| Compound | Symmetry | System | Theory | Remark | Result |
|---|---|---|---|---|---|
| two-atom system of uncharged F and La in free space | - | lowest electronic state found, the interaction energy over the bare nuclei's repulsion | scalar-relativistic r2SCAN | not checked against measurements; r2SCAN's free La atom has a configuration that isn't the lowest in CCSD(T) | screening function (1.4 Å apart) 0.000666; screening function (1.5 Å apart) -0.000137; screening function (1.6 Å apart) -0.000734 |
| Ru (ruthenium) | P6_3/mmc, #194 | adsorbed atomic N on the (0001) surface, unreconstructed, with the A step (close-packed, with a square microfacet), on the vicinal (01-19) surface with terraces 10.5 Å wide on average, between A and B steps in turn, one N per 8.1 Å of step, with N at the step, in an fcc hollow, bonded to 1 Ru of the step's edge and 2 Ru of the terrace | DFT (PBEsol) | not checked against measurements; on a coarse k-mesh; may be a saddle | energy above its best site at the step 1.13 eV |
| a free-standing (001) film of 6 cation layers cut from polar orthorhombic (Pca21) Hf0.5Zr0.5O2 | - | polar axis c, Hf and Zr in alternate planes, with 1 HF taken up on each face per 26 Å² cell, faces named by its polarization as cut | HSE06 on r2SCAN+rVV10 geometries | not checked against measurements; the film left that phase as it relaxed, and what it became depends on the search; sensitive to the arrangement of H; the k-mesh can miss a band edge | ionisation energy (polarization's positive face) 8.97 eV; ionisation energy (polarization's negative face) 8.98 eV; electron affinity (polarization's positive face) 3.54 eV; electron affinity (polarization's negative face) 3.54 eV; computed band gap (counting any surface states) 5.4 eV |
| gaseous SiF2(OH)⁺ | - | singlet, cation of: difluoro(hydroxo)silicon | ωB97X-D3(BJ) | - | Hirshfeld charge on the Si atom 1.06 e; Hirshfeld charge on each F atom -0.07 e; Hirshfeld charge on the hydroxo ligand 0.08 e |
| interstitial fluorine in amorphous indium gallium zinc oxide (In:Ga:Zn = 2:1:2) | - | at a site where it rests at charge -1 as a fluoride ion, with F bonded to In at 2.14 Å, In at 2.19 Å, Fermi level at the conduction band minimum, against ½F2 | HISS | a learned potential made the glass; not checked against measurements; one site in one model | formation energy (charge -1) -3.79 eV |
| perovskite CaHfO3 | - | (001) film at -1% biaxial strain, space group P21/m, pseudocubic axes a ≤ b, single domain at 0 K and fixed strain | DFT-LDA | not checked against measurements | permittivity between fields of ±1 MV/cm (normal to the film) 25.6; polarization induced by 1 MV/cm (normal to the film) 2.18 μC/cm²; energy density stored at 1 MV/cm (normal to the film) 1.09 J/cm³ |
| CH2CC* → CH2C* + C* on the Mo/N-terminated β-Mo2N(001) surface | - | - | r2SCAN+rVV10//rev-vdW-DF2 | the same calculation in rev-vdW-DF2 missed its lab check; the program warned about an electronic state | activation barrier from the adsorbed reactant 1.85 eV |
| monoclinic zirconia | P2_1/c, #14 | chromium interstitial, in the lowest form on its migration path | DFT (PBEsol) | a rival form or path lies close; the supercell may bias an open shell's anisotropy; not checked against measurements | lowest principal value of the elastic dipole (positive if it expands the crystal) (charge +3, Fermi level at the valence band top) -4.0 eV; middle principal value of the elastic dipole (positive if it expands the crystal) (charge +3, Fermi level at the valence band top) 9.3 eV; highest principal value of the elastic dipole (positive if it expands the crystal) (charge +3, Fermi level at the valence band top) 18.0 eV |
| C2H2* dissociation to CHC* + H* on the TiN(100) surface exposing both N and Ti | - | - | rev-vdW-DF2 | this method missed its lab check | activation barrier from the adsorbed reactant 1.07 eV; energy of the transition state relative to the gas-phase reactant 0.37 eV |
| SiMe3(OMe) adsorbed on amorphous SiO2 with 4.1 Si-CH3 per nm² | - | coverage 0.69 per nm², intact | HSE06-D3//r2SCAN+rVV10 | not checked against measurements; one small patch, and a learned potential made the glass | adsorption energy (negative if bound) -0.68 eV |
| unsupported monoclinic θ-Al2O3(-201) film (C2/m, 6 cation layers) | - | indexed on a 11.8 × 2.9 × 5.6 Å cell, bare | r2SCAN+rVV10 | not checked against measurements | mean cation Bader charge in cation layer 1 (counted from the surface, mean of both faces) 2.49 e; mean cation Bader charge in cation layer 2 (counted from the surface, mean of both faces) 2.50 e; mean cation Bader charge in cation layer 3 (counted from the surface, mean of both faces) 2.50 e |
| CHOH_ad → HCO_ad + H_ad on IrSi (011) (Si-terminated, axes b < a < c) | - | - | optB88-vdW//rev-vdW-DF2 | not checked against measurements | reaction energy (each species adsorbed separately) -0.66 eV |